At the HSE06 level, LiVN2 (I-42d) shows a V/N of 11.1 A^3/atom.

According to OFR2, rhombohedral Hf1 La4 (R-3m, No. 166) (under 2 GPa pressure) has a V/N of 29.4 A^3/atom.

According to HSE12, GaAl2B2N5 (Imm2) has a calculated minimum vertical band gap of 4.678 eV.

At the HISS level, tetragonal Ge1 S1 Sc1 (P4/nmm, No. 129) shows a calculated band gap of 0.00 eV.

At the PBEsol level, In4PBi3 (P-43m) (on the lattice of In4AsBi3) shows a softest optical mode frequency at q = 0 (negative if unstable) of 27.97 cm^-1.

According to r²SCAN+D3(BJ), trigonal Ga3 O14 Si2 Ta1 Zn3 (P321, No. 150) has a formation enthalpy of -2.29 eV/atom.

According to MACE-MPA-0 (machine-learned potential), tetragonal Mo1 Rh1 (P4/mmm, No. 123) has a softest optical mode frequency at q = 0 (negative if unstable) of 115.0 cm^-1.

According to rev-vdW-DF2, trigonal Hf1 Sn1 Te6 Zr1 (P3m1, No. 156) has a V/N of 32.0 A^3/atom.